Calculated properties

Pt4Pd3Al in I4/mmm; BEEF-vdW; formation energy per atom -0.35 eV per atom
ZrAu3 in I4/mmm, no. 139; MACE-MPA-0 (machine-learned potential); Hill shear modulus 20.62 GPa; isotropic Young's modulus in the Voigt–Reuss–Hill (VRH) scheme 57.78 GPa; elastic constant C11 165.1 GPa; elastic constant C12 86.78 GPa; elastic constant C13 143.1 GPa; elastic constant C33 164.6 GPa